{"formula": "Ce-doped polar orthorhombic Hf0.5Zr0.5O2 (Pca2₁) with Ce on 9.38% of cation sites", "case": "stress-free, one Zr15Hf14Ce3O64 SQS, homogeneous ferroelectric reversal, oxygen shifting across the cation planes via the Pbcm phase", "xc": "r2SCAN+rVV10", "mean anion displacement relative to the cations [Å]": 0.732, "effective charge of an anion over its travel [e]": -2.04}
{"formula": "polar orthorhombic (Pca2_1) HfO2, Sn on 3.12% of cation sites, uncompensated O vacancies on 3.12% of O sites", "case": "stress-free, one Hf31SnO62 SQS, homogeneous ferroelectric reversal, oxygen shifting across the cation planes via the Pbcm phase", "xc": "r2SCAN+rVV10", "mean anion displacement relative to the cations [Å]": 0.689, "effective charge of an anion over its travel [e]": -2.15}
{"formula": "Hf0.5Zr0.5O2:Sc (Pca2₁, 6.25% cation-site substitution, 1.56% of O sites vacant for charge balance)", "case": "(001) film with ε_xx = ε_yy = -3% in the film plane, one Hf15Zr15Sc2O63 SQS supercell, homogeneous reversal via space group Pbcm, O atoms traversing the cation planes", "xc": "r2SCAN+rVV10", "mean anion displacement relative to the cations [Å]": 0.689, "effective charge of an anion over its travel [e]": -1.93}
{"formula": "polar orthorhombic (Pca21) Hf0.5Zr0.5O2 with Ce on 6.25% of the cation sites", "case": "(001) film at -1% biaxial strain, one quasi-random Hf15Zr15Ce2O64 cell, uniform polarization reversal with the polar and spacer layers swapping roles", "xc": "r2SCAN+rVV10", "mean anion displacement relative to the cations [Å]": 0.572, "effective charge of an anion over its travel [e]": -1.99}
{"formula": "C-doped polar orthorhombic ZrO2 (Pca2₁) with C on 3.12% of cation sites", "case": "σ = 0, one Zr31CO64 SQS supercell, coherent polarization reversal with polar/spacer layer exchange", "xc": "r2SCAN+rVV10", "mean anion displacement relative to the cations [Å]": 0.509, "effective charge of an anion over its travel [e]": -1.95}
{"formula": "Ga/Nb co-substituted Pca2₁ Hf0.5Zr0.5O2 (Ga on 12.5% of cation sites, Nb on 12.5% of cation sites)", "case": "zero pressure, single Hf12Zr12Ga4Nb4O64 SQS realization, uniform (no nucleation or domain walls) switching through the tetragonal phase", "xc": "r2SCAN+rVV10", "remark": "the tetragonal structure is distorted", "mean anion displacement relative to the cations [Å]": 0.362, "effective charge of an anion over its travel [e]": -1.96}
{"formula": "Hf0.5Zr0.5O2:Ni (Pca2₁, 6.25% cation-site substitution, 3.12% of O sites vacant for charge balance)", "case": "stress-free, one Hf15Zr15Ni2O62 SQS, homogeneous ferroelectric reversal, oxygen shifting across the cation planes via the Pbcm phase", "xc": "r2SCAN+rVV10", "mean anion displacement relative to the cations [Å]": 0.757, "effective charge of an anion over its travel [e]": -1.99}
{"formula": "polar orthorhombic (Pca21) HfO2 with Al on 3.12% of the cation sites and Nb on 3.12% of the cation sites", "case": "stress-free, one quasi-random Hf30AlNbO64 cell, uniform polarization reversal through the tetragonal structure", "xc": "r2SCAN+rVV10", "remark": "the tetragonal structure is distorted", "mean anion displacement relative to the cations [Å]": 0.548, "effective charge of an anion over its travel [e]": -1.95}
{"formula": "Hf0.5Zr0.5O2:Mg (Pca2₁, 6.25% cation-site substitution, 3.12% of O sites vacant for charge balance)", "case": "zero pressure, single Hf15Zr15Mg2O62 SQS realization, uniform (no nucleation or domain walls) switching through the tetragonal phase", "xc": "r2SCAN+rVV10", "remark": "the tetragonal structure is distorted", "mean anion displacement relative to the cations [Å]": 0.497, "effective charge of an anion over its travel [e]": -1.97}
{"formula": "wurtzite GaN co-doped with Mg (33.3% of cation sites) and Nb (16.7% of cation sites)", "case": "zero pressure, single Ga24Mg16Nb8N48 SQS realization, uniform (no nucleation or domain walls) switching through the layered hexagonal structure", "xc": "r2SCAN+rVV10", "mean anion displacement relative to the cations [Å]": 1.176, "effective charge of an anion over its travel [e]": -3.06}
{"formula": "wurtzite Al0.67Sc0.33N co-doped with Ca on 2.08% of cation sites and O on 2.08% of anion sites", "case": "zero pressure, single Al31Sc16CaN47O SQS realization, uniform (no nucleation or domain walls) switching through the layered hexagonal structure", "xc": "r2SCAN+rVV10", "mean anion displacement relative to the cations [Å]": 1.033, "effective charge of an anion over its travel [e]": -3.00}
{"formula": "polar Pca2₁ phase of HfO2 with 12.5 cat.% Ta and N on 6.25% of anion sites", "case": "σ = 0, one Hf28Ta4O60N4 SQS supercell, coherent polarization reversal with polar/spacer layer exchange", "xc": "r2SCAN+rVV10", "mean anion displacement relative to the cations [Å]": 0.575, "effective charge of an anion over its travel [e]": -2.02}
{"formula": "HfO2:Ba (Pca2₁, 3.12% cation-site substitution, 1.56% of O sites vacant for charge balance)", "case": "film orientation (001), biaxial strain +2%, one Hf31BaO63 SQS, switching path: uniform, polar ↔ spacer layer swap", "xc": "r2SCAN+rVV10", "mean anion displacement relative to the cations [Å]": 0.488, "effective charge of an anion over its travel [e]": -1.86}
{"formula": "Hf0.5Zr0.5O2:Ca (Pca2₁, 3.12% cation-site substitution, 1.56% of O sites vacant for charge balance)", "case": "uniform switching through the tetragonal structure, (111) film, ε_biax = -3%, one quasirandom Zr16Hf15CaO63 cell", "xc": "r2SCAN+rVV10", "mean anion displacement relative to the cations [Å]": 0.543, "effective charge of an anion over its travel [e]": -1.98}
{"formula": "ZrO2:Y (Pca2₁, 6.25% cation-site substitution, 1.56% of O sites vacant for charge balance)", "case": "film orientation (111), biaxial strain 0%, one Zr30Y2O63 SQS, switching path: uniform, polar ↔ spacer layer swap", "xc": "r2SCAN+rVV10", "mean anion displacement relative to the cations [Å]": 0.524, "effective charge of an anion over its travel [e]": -1.97}
{"formula": "wurtzite Al0.67Sc0.33N with 8.33% La on the cation sublattice", "case": "ε = -1% (biaxial), (0001) film, Al28Sc16La4N48 SQS supercell, collective wurtzite-to-wurtzite inversion via the layered-hexagonal geometry", "xc": "r2SCAN+rVV10", "mean anion displacement relative to the cations [Å]": 1.128, "effective charge of an anion over its travel [e]": -2.96}